We ran r²SCAN on a neutral nickel monovacancy (VNi) in tetragonal NiRhP in P4/nmm (Ni-rich regime) and found that its defect formation enthalpy ΔHf is 0.6 eV.

When monoclinic Sr2RhSbO6(001) surface in P21/c (outermost layer Sr2O2, subsurface 2 O, from the bulk band edges) is calculated with r²SCAN, the valence band maximum below the vacuum level is 2.7 eV.

When the (001) surface of AgCuS in Pnma (ending in S over Ag) is calculated with r²SCAN, the mean in-plane tensile surface stress is -0.4 N/m.

We ran HSE06 on a pair made of a magnesium-for-hafnium substitution and an yttrium-for-hafnium substitution (MgHf–YHf) in monoclinic ordered Hf0.5Zr0.5O2 in Pc (ordered alloy structure) (remark: the host may rearrange around Mg_Hf–Y_Hf(+1); Mg_Hf–Y_Hf can rearrange into a lower defect) and found that its donor level (1+/0) above Ev is 0.65 eV and its donor level (1+/0) below Ec is 4.93 eV.

When monoclinic Sr2FeTaO6(010) surface in P21/c (outermost layer a half layer of O, subsurface a half layer of O and Sr2FeTaO2, from the bulk band edges) is calculated with r²SCAN+U, the valence band maximum below the vacuum level is 6.7 eV.

When orthorhombic TlSnPS4(100) surface in Pna21 (outermost layer 2 S, subsurface P, from the bulk band edges) is calculated with r²SCAN+rVV10, the electron affinity χ is 3.9 eV.

We ran r²SCAN with HSE06 band edges on a lutetium monovacancy (VLu) in M-type LuTaO4 (defect formation energy minimized over growth conditions) and found that its defect formation energy E^f for a mid-gap Fermi level is 1.80 eV.

When the (010) surface of Zn2SnGeN4 in Pmn21 (ending in Zn2N2 over SnGeN, from the bulk band edges) is calculated with HSE06, the electron affinity χ is 4.1 eV.

We ran r²SCAN+rVV10 on tetragonal CuHg2AlSe4(102) surface in I-4 (outermost layer Se, subsurface CuHg2AlSe2) and found that its mean E_surf is 0.47 J/m² and its average of the principal surface stresses (mean of both faces, tension positive) is 0.3 N/m.

When hexagonal Sc6MnSb2(0001) surface in P-62m (outermost layer Sc3Sb2, subsurface Sc3Mn) is calculated with r²SCAN, the work function φ is 3.5 eV.

We ran HSE06 on a beryllium-for-yttrium substitution (BeY) in cubic Y2O3 (8a site at (0, 0, 0)) and found that its triple donor level (3+/2+) above Ev is 0.98 eV, its triple donor level (3+/2+) below Ec is 4.68 eV, its acceptor level (0/1-) above Ev is 1.18 eV and its acceptor level (0/1-) below Ec is 4.48 eV.

When Si on N's site in Mg3N2 in Ia-3 (site 8a at 0 0 0) is calculated with DD-RSH-CAM (remark: further charges may be stable), the transition level (3+/0) above Ev is 2.16 eV, the transition level (3+/0) below Ec is 1.19 eV, the acceptor level (0/1-) above Ev is 2.50 eV and the acceptor level (0/1-) below Ec is 0.85 eV.

When a tellurium interstitial (Te_i) in antifluorite K2Te is calculated with HSE06, the transition level (2+/0) above Ev is 0.46 eV, the transition level (2+/0) below Ec is 2.54 eV, the acceptor level (0/1-) above Ev is 2.16 eV, the acceptor level (0/1-) below Ec is 0.83 eV, the double acceptor level (1-/2-) above Ev is 2.20 eV and the double acceptor level (1-/2-) below Ec is 0.80 eV.

We ran r²SCAN+rVV10 on cubic Y2MnSe4(100) surface in Fd-3m (outermost layer a half layer of Mn, subsurface Y2Se4, from the bulk band edges) and found that its electron affinity χ is 4.1 eV.

We ran r²SCAN with HSE06 band edges on a nitrogen-on-silicon antisite defect (NSi) in orthorhombic BaSi6ON8 in Imm2 (Wyckoff 8e, x = 0.2, y = 0.34, z = 0.97) (remark: further charges may be stable) and found that its zero-phonon energy for hole capture at a centre of charge -2 is 2.96 eV, its Franck-Condon shift dFC for capture of a hole by a center of charge -2 is 1.45 eV, its mean energy of the phonons coupled to hole capture by a centre of charge -2 is 71 meV, its classical activation energy for non-radiative capture of a hole by the defect with charge -2 is 0.40 eV, its emission peak energy for radiative hole capture in charge state -2 is 1.52 eV and its PL band width W(300 K) for hole capture by the -2 state is 0.80 eV.

We ran r²SCAN with HSE06 band edges on interstitial H in rock-salt SrO in Fm-3m and found that its transition level (1+/1-) above Ev is 3.39 eV and its transition level (1+/1-) below Ec is 1.41 eV.